DFT results

- Ga-Zn-O in the amorphous phase (Ga:Zn at. ratio 2:1), O atom (bonded to 2 Ga and 1 Zn; 2.90 Å from the defect) at an O vacancy holding one H (charge -1; as H on metal; the missing O was bonded to 3 Ga; nearest metals Ga at 1.8 Å, Ga at 2.4 Å, Ga at 2.5 Å, Ga at 2.6 Å and Zn at 3.0 Å): DFT (r2SCAN) (remark: not checked against measurements; a learned potential made the glass; metals trap two of the electrons, and in HSE06 such forms are almost never as stable as charge +1; without the cell's charged background, about 0.2 eV higher per unit of positive charge; with the core hole its sign may differ) ΔE_B(O 1s, initial state) with respect to the pristine-film O average -0.50 eV, initial-state oxygen 1s core-electron binding energy minus that of the same atom without the defect 0.05 eV
- melt-quenched amorphous InGaZnO4 (quench rate 270 K/ps), O atom (neighbours Ga at 1.84 Å (which has 4 O), Zn at 1.94 Å (4 O), In at 2.06 Å (5 O); 2.64 Å from the defect) at an O vacancy holding one H (charge +1; as H on metal; the missing O was bonded to 1 In and 3 Zn; nearest metals Zn at 1.9 Å, Zn at 1.9 Å, Zn at 2.3 Å, In at 2.4 Å and Ga at 3.6 Å): DFT (r2SCAN) (remark: not checked against measurements; a learned potential made the glass; without the cell's charged background, about 0.2 eV higher per unit of positive charge; with the core hole its sign may differ) ΔE_B(O 1s, initial state) with respect to the pristine-film O average 0.43 eV, initial-state oxygen 1s core-electron binding energy minus that of the same atom without the defect 0.70 eV
- In-Ga-O in the amorphous phase (In:Ga at. ratio 1:2), O atom (bonded to 1 In and 2 Ga; 3.34 Å from the defect) at interstitial H (charge +1; as a hydroxyl; nearest metals Ga at 2.4 Å, Ga at 2.5 Å, In at 2.6 Å, In at 2.9 Å and In at 3.1 Å): DFT (r2SCAN) (remark: not checked against measurements; a learned potential made the glass; without the cell's charged background, about 0.2 eV higher per unit of positive charge; with the core hole its sign may differ) ΔE_B(O 1s, initial state) with respect to the pristine-film O average 0.05 eV, initial-state oxygen 1s core-electron binding energy minus that of the same atom without the defect 0.16 eV
- a-InGaZnO (In:Ga:Zn = 4:2:3), O atom (bonded to 1 In and 3 Zn; 3.26 Å from the defect) at interstitial H (charge +1; as a hydroxyl; nearest metals Zn at 2.5 Å, Zn at 2.5 Å, In at 2.5 Å, Ga at 2.8 Å and Ga at 2.8 Å): DFT (r2SCAN) (remark: not checked against measurements; a learned potential made the glass; without the cell's charged background, about 0.2 eV higher per unit of positive charge; with the core hole its sign may differ) ΔE_B(O 1s, initial state) with respect to the pristine-film O average 0.27 eV, initial-state oxygen 1s core-electron binding energy minus that of the same atom without the defect 0.13 eV
- a-InGaZnO (In:Ga:Zn = 1:1:2), O atom (bonded to 1 In, 1 Ga and 2 Zn; 3.69 Å from the defect) at interstitial H (charge +1; as a hydroxyl; nearest metals Ga at 2.3 Å, Zn at 2.4 Å, Zn at 2.5 Å, Zn at 2.6 Å and In at 3.1 Å): DFT (r2SCAN) (remark: not checked against measurements; a learned potential made the glass; without the cell's charged background, about 0.2 eV higher per unit of positive charge; with the core hole its sign may differ) ΔE_B(O 1s, initial state) with respect to the pristine-film O average -0.39 eV, initial-state oxygen 1s core-electron binding energy minus that of the same atom without the defect 0.18 eV
- a-InGaZnO (In:Ga:Zn = 2:1:2), O atom (bonded to 2 In and 1 Zn; 3.54 Å from the defect) at interstitial H (charge -1; as H on metal; nearest metals Zn at 1.8 Å, In at 1.8 Å, Zn at 3.0 Å, Ga at 3.0 Å and In at 3.0 Å): DFT (r2SCAN) (remark: not checked against measurements; a learned potential made the glass; usually not the lowest form at this charge; includes a lasting rearrangement of the glass; without the cell's charged background, about 0.2 eV higher per unit of positive charge; with the core hole its sign may differ) ΔE_B(O 1s, initial state) with respect to the pristine-film O average -0.66 eV, initial-state oxygen 1s core-electron binding energy minus that of the same atom without the defect 0.24 eV
- a-InGaZnO (In:Ga:Zn = 3:2:1), O atom (bonded to 1 In and 2 Ga; to 2 In and 2 Ga without the defect; 2.13 Å from the defect) at an O vacancy (charge +2; the missing O was bonded to 2 In and 1 Ga; nearest metals In at 2.2 Å, Ga at 2.3 Å, In at 2.6 Å, In at 3.0 Å and Ga at 3.4 Å): DFT (r2SCAN) (remark: not checked against measurements; a learned potential made the glass; without the cell's charged background, about 0.2 eV higher per unit of positive charge; with the core hole its sign may differ) ΔE_B(O 1s, initial state) with respect to the pristine-film O average 0.58 eV, initial-state oxygen 1s core-electron binding energy minus that of the same atom without the defect 0.15 eV
- In-Zn-O in the amorphous phase (In:Zn at. ratio 1:1), O atom (bonded to 2 In and 2 Zn; 3.48 Å from the defect) at interstitial H (charge -1; as a hydroxyl; nearest metals In at 2.7 Å, In at 2.7 Å, In at 2.9 Å, In at 3.1 Å and Zn at 3.1 Å): DFT (r2SCAN) (remark: not checked against measurements; a learned potential made the glass; it may ionize in a larger cell; metals trap two of the electrons, and in HSE06 such forms are almost never as stable as charge +1; includes a lasting rearrangement of the glass; without the cell's charged background, about 0.2 eV higher per unit of positive charge; with the core hole its sign may differ) ΔE_B(O 1s, initial state) with respect to the pristine-film O average 0.06 eV, initial-state oxygen 1s core-electron binding energy minus that of the same atom without the defect -0.17 eV
- non-crystalline Ga2O3, O atom (bonded to 3 Ga; 3.11 Å from the defect) at interstitial H (charge -1; as a hydroxyl; nearest metals Ga at 2.4 Å, Ga at 2.4 Å, Ga at 2.8 Å, Ga at 3.0 Å and Ga at 3.3 Å): DFT (r2SCAN) (remark: not checked against measurements; a learned potential made the glass; metals trap two of the electrons, and in HSE06 such forms are almost never as stable as charge +1; includes a lasting rearrangement of the glass; without the cell's charged background, about 0.2 eV higher per unit of positive charge; with the core hole its sign may differ) ΔE_B(O 1s, initial state) with respect to the pristine-film O average -0.24 eV, initial-state oxygen 1s core-electron binding energy minus that of the same atom without the defect 0.03 eV
- amorphous In-Ga-Zn oxide (In:Ga:Zn = 3:1:1), O atom (bonded to 3 In and 1 Zn; to 4 In without the defect; 3.69 Å from the defect) at interstitial H (charge -1; as a hydroxyl; nearest metals In at 2.7 Å, In at 2.8 Å, In at 2.9 Å, Ga at 2.9 Å and Zn at 3.1 Å): DFT (r2SCAN) (remark: not checked against measurements; a learned potential made the glass; it may ionize in a larger cell; metals trap two of the electrons, and in HSE06 such forms are almost never as stable as charge +1; includes a lasting rearrangement of the glass; without the cell's charged background, about 0.2 eV higher per unit of positive charge; with the core hole its sign may differ) ΔE_B(O 1s, initial state) with respect to the pristine-film O average 0.23 eV, initial-state oxygen 1s core-electron binding energy minus that of the same atom without the defect 0.20 eV
- a-InGaZnO (In:Ga:Zn = 4:1:1), O atom (bonded to 4 In; 3.40 Å from the defect) at an O vacancy (charge 0; the missing O was bonded to 4 In; nearest metals In at 1.6 Å, In at 2.0 Å, In at 2.2 Å, In at 2.6 Å and Ga at 3.7 Å): DFT (r2SCAN) (remark: not checked against measurements; a learned potential made the glass; it may ionize in a larger cell; with the core hole its sign may differ) ΔE_B(O 1s, initial state) with respect to the pristine-film O average -0.40 eV, initial-state oxygen 1s core-electron binding energy minus that of the same atom without the defect 0.06 eV
- a-InGaZnO (In:Ga:Zn = 2:1:1), O atom (bonded to 1 In, 1 Ga and 1 Zn; 3.93 Å from the defect) at interstitial H (charge +1; as a hydroxyl; nearest metals Zn at 2.4 Å, In at 2.6 Å, Zn at 2.6 Å, Ga at 2.7 Å and In at 2.8 Å): DFT (r2SCAN) (remark: not checked against measurements; a learned potential made the glass; includes a lasting rearrangement of the glass; without the cell's charged background, about 0.2 eV higher per unit of positive charge; with the core hole its sign may differ) ΔE_B(O 1s, initial state) with respect to the pristine-film O average 0.08 eV, initial-state oxygen 1s core-electron binding energy minus that of the same atom without the defect -0.27 eV